At the N12-SX level, WMo2Se4Te2 (P3m1) shows a calculated Eg^dir of 1.107 eV.
According to r2SCAN meta-GGA, Ga4AlAs2Sb3 (Imm2) (+1% biaxial strain in the (100) plane) has a calculated Eg^dir of 0.313 eV.
At the HSE06@PBE level, rhombohedral Na₄HgP₂ (R3̄m) shows a calculated Eg^dir of 1.804 eV.
At the DD-r²SCANH level, hexagonal PF₃ (phosphorus(III) fluoride) (P6₃) (pressurized to 4 GPa) shows a calculated Eg^dir of 10.26 eV.
According to mBJ, cubic Tl₂SnCl₆ (thallium hexachlorostannate) (Fm3̄m) has a calculated Eg^dir of 3.557 eV.
At the r2SCAN meta-GGA level, rhombohedral Ti₃PtS₈ (R3̄m) shows a calculated Eg^dir of 0.332 eV.
At the evGW0@PBEsol level, orthorhombic Ga₃Al₂P₄Sb (Imm2) (biaxially strained by +1.5% in the (001) plane) shows a calculated Eg^dir of 1.442 eV.
According to evGW@r²SCAN, rhombohedral B₂PAs (R3m) (biaxially strained by -1.2% in the (101̄0) plane) has a calculated Eg^dir of 3.801 eV.
At the DFT-LDA level, tetragonal Rb₂CdTiO₄ (I4̄) (in the K₂CdTiO₄ lattice) shows a calculated Eg^dir of 3.489 eV.
According to r²SCAN+rVV10, Sc6SeTe8 (P3m1) (+1% biaxial strain in the (0001) plane) has a calculated Eg^dir of 1.312 eV.
According to HSE06 hybrid DFT, rhombohedral RbBaCl₃ (R3̄) has a calculated Eg^dir of 6.518 eV.
According to HISS, triclinic C₁₂H₁₀N₂Te₂ (P1) has a calculated Eg^dir of 2.751 eV.